DFT results

tetragonal SrAuCuGe₂ (100) (space group I-4m2), film 4.3 angstroms in thickness
functional: DFT (PBEsol)
E_surf: 0.9 J m-2

orthorhombic Sr₂Cu₃O₅ (100) (space group Cmmm), film 3.9 angstroms in thickness
functional: hybrid DFT (HSE06)
remark: doubtful: it includes the strain energy of another functional's geometry
E_surf: 0.9 J m-2

monoclinic ordered TlBr₀.₈I₀.₂ (space group C2/m)
functional: DFT (PBEsol)
V/N: 36 Å3/atom

tetragonal Fe₂TlS₂ (space group I4/mmm), Hᵢ (q = 0) center, 25-atom supercell, elemental reference states
functional: hybrid DFT (HSE06)
remark: doubtful: it includes the strain energy of another functional's geometry
formation energy: 1.0 eV